Cs₂DyCl₅ [Pnma, #62] by r²SCAN and r²SCAN+rVV10 (remark: has imaginary modes) → frequency of the highest polar LO mode 300 cm⁻¹
La₃MnGaSe₇ [P6₃, #173], at 300 K by r²SCAN+rVV10 → median mean free path of heat-carrying phonons 34 nm, median speed of heat-carrying phonons 2.0 km s⁻¹, median phonon lifetime (heat-carrying modes) 14 ps
ZnNiSi₂O₆ [C2/c, #15] by HSE06 → optical permittivity ε_opt 3.04, RI 1.74, birefringence magnitude 0.043, R (below E_g) 0.074, electronic polarizability 10.4 Å³ per formula unit
argentojarosite (AgFe₃(SO₄)₂(OH)₆) by r²SCAN+U → phonon cutoff frequency 3599 cm⁻¹, highest Γ-point LO phonon wavenumber 3593 cm⁻¹, average phonon frequency ⟨ω⟩ 722 cm⁻¹, Debye characteristic temperature from the first moment of the phonon spectrum 1385 K, largest phonon band gap 2304 cm⁻¹, ZPE 134.3 meV/atom
In₂VO₅ [Pna2₁, #33] by PBEsol+U (remark: signs depend on the cell's orientation) → piezoelectric charge coefficient d15 1.2 pC/N, piezoelectric charge coefficient d24 2.1 pC/N, piezoelectric charge coefficient d31 -0.4 pC/N, piezoelectric charge coefficient d32 -0.9 pC/N, piezoelectric charge coefficient d33 0.0 pC/N
BaCuTiS₃ [Cmcm, #63] by r²SCAN and HSE06 → frequency of the highest polar LO mode 346 cm⁻¹
Mg₂InTaN₄ [I-42m, #121] by r2SCAN → frequency of the highest polar LO mode 786 cm⁻¹
K₅Pr₄Si₄O₁₆F [I-4, #82], at 600 K by r2SCAN → 50% thermal conductivity accumulation frequency 53 cm⁻¹, 90% thermal conductivity accumulation frequency 150 cm⁻¹
Ca₂Bi [I4/mmm, #139], p-type transport by HSE06 + spin-orbit coupling → maximum S²σ/τ at 300 K 12 ×10¹⁰ W/(m K² s), maximum S²σ/τ at 600 K 22 ×10¹⁰ W/(m K² s), maximum S²σ/τ at 900 K 22 ×10¹⁰ W/(m K² s)
ferrous aluminate [I4₁/amd, #141], at 600 K by r²SCAN+U → median mean free path of heat-carrying phonons 17 nm, median speed of heat-carrying phonons 4.1 km s⁻¹, median phonon lifetime (heat-carrying modes) 3.9 ps
monoclinic Y₄Al₂O₉ by r2SCAN → one-dimensional rms displacement of Y atoms at 0 K 0.035 Å, one-dimensional rms displacement of Al atoms at 0 K 0.042 Å, one-dimensional rms displacement of O atoms at 0 K 0.056 Å
CsDyCdTe₃ [Cmcm, #63] by r²SCAN+rVV10 → constant-volume specific heat (Cv, 298 K) 0.186 J/(g K)
CaCuF₄ [I4/mcm, #140], at 600 K by r2SCAN → force from third-order IFCs as % of that from second-order IFCs at classical thermal displacements 28, 4ph percentage of the scattering rate of heat-carrying modes 16, wave-like tunneling share of κ_L in percent 23
Ca₃ZnO₄ [Cmmm, #65], conduction electrons by HSE06 + spin-orbit coupling → Seebeck coefficient (1e+18 cm⁻³ doping, 300 K) -361 μV/K, Seebeck coefficient (1e+19 cm⁻³ doping, 300 K) -176 μV/K, Seebeck coefficient (1e+20 cm⁻³ doping, 300 K) -51 μV/K
CaBiCr2O8 [F222] by r²SCAN+U (remark: has imaginary modes) → minimum phonon frequency (negative if imaginary) -159 cm⁻¹
barium tritelluride [P-42₁m, #113] by r2SCAN → dimensionless Fröhlich hole–LO-phonon coupling strength 1.4, Fröhlich coupling constant α_e 1.1